Computed values

PBEsol run on (1 0 0)-oriented cubic Mn-Be compound MnBe₃ surface (space group Pm3̄m, #221) finished: E_surf = 2.92 J m⁻²
r2SCAN run on (1 1 1̄)-oriented monoclinic Ba₂GeO₄ surface (space group P2₁/c, #14) finished: E_surf = 0.74 J m⁻²
r2SCAN run on (1 0 1)-oriented monoclinic ordered CdGeAs₀.₅P₁.₅ surface (space group C2, #5) finished: E_surf = 0.70 J m⁻²
r²SCAN+rVV10 run on (1 0 0)-oriented NaCl-type SnSe surface finished: E_surf = 0.34 J m⁻²
r2SCAN run on (0 1 1)-oriented orthorhombic In₂GeTe₃ surface (space group Immm, #71) (remark: perhaps lowered by a distortion) finished: E_surf = 0.25 J m⁻²
PBEsol run on (101̄3)-oriented trigonal Nb₄CN₃ surface (space group P3m1, #156) finished: E_surf = 2.15 J m⁻²
r2SCAN run on (1 0 2)-oriented orthorhombic Sc₃ReOs₂Ge₂B surface (space group Amm2, #38) finished: E_surf = 1.96 J m⁻²
r2SCAN run on trigonal CoMn₂N₃ (cobalt manganese nitride) (space group P3̄m1, #164), (101̄1) surface plane finished: E_surf = 1.28 J m⁻²
r2SCAN run on tetragonal MgAgSb (magnesium silver antimonide) (space group I4̄c2, #120), (0 0 1) surface plane finished: E_surf = 0.50 J m⁻²
r2SCAN run on (2 1 0)-oriented cubic Ag-Ga compound AgGa₃ surface (space group Pm3̄m, #221) finished: E_surf = 0.39 J m⁻²
r2SCAN run on tetragonal CoGa₂S₄ (cobalt gallium sulfide) (space group I4̄, #82), (1 0 1) surface plane (remark: may be polar) finished: E_surf = 0.65 J m⁻²
r2SCAN run on TiSi31C32 (space group P-43m), (110) surface finished: E_surf = 3.05 J m⁻²
r²SCAN+rVV10 run on (1 1 0)-oriented tetragonal ordered Cd₀.₅Zn₀.₅Te surface (space group I4̄2d, #122) finished: E_surf = 0.40 J m⁻²
r2SCAN run on Rb2LiFeF6 (space group Fm-3m), (111) surface, another cut (remark: may be polar) finished: E_surf = 0.64 J m⁻²
r2SCAN run on orthorhombic Nb₅TcNi₂B₆ (niobium technetium nickel boride) (space group Amm2, #38), (0 0 1) surface plane, no spin finished: E_surf = 3.24 J m⁻²
r2SCAN run on monoclinic Sc₂Ga₂Hf₅O₁₆ (scandium gallium hafnium oxide) (space group C2/m, #12), (1 0 0) surface plane finished: E_surf = 1.05 J m⁻²
r2SCAN run on TiSnO4 (space group Pc), (510) surface finished: E_surf = 1.31 J m⁻²
r2SCAN run on (112̄0)-oriented trigonal TiSi₁₅C₁₆ surface (space group P3m1, #156) finished: E_surf = 2.97 J m⁻²
r2SCAN run on tetragonal Ta₃O₂ (tantalum oxide) (space group P4/mmm, #123), (1 1 1) surface plane finished: E_surf = 1.95 J m⁻²
r²SCAN+U run on rhombohedral Na₂MgMnF₆ (sodium magnesium manganese fluoride) (space group R3, #146), (011̄2) surface plane finished: E_surf = 0.69 J m⁻²
r2SCAN run on cubic Sc₂InS₄ (scandium indium sulfide) (space group Fd3̄m, #227), (3 1 0) surface plane finished: E_surf = 0.47 J m⁻²
r²SCAN+rVV10 run on CuPd3O4 (space group Pmna), (121) surface finished: E_surf = 1.38 J m⁻²
r²SCAN+rVV10 run on monoclinic TaSe₃ (tantalum selenide) (space group P2₁/m, #11), (1 0 2̄) surface plane finished: E_surf = 0.28 J m⁻²
PBEsol run on (2 2 1)-oriented cubic Li-Pt-Al compound LiPtAl₂ surface (space group Fm3̄m, #225) finished: E_surf = 1.38 J m⁻²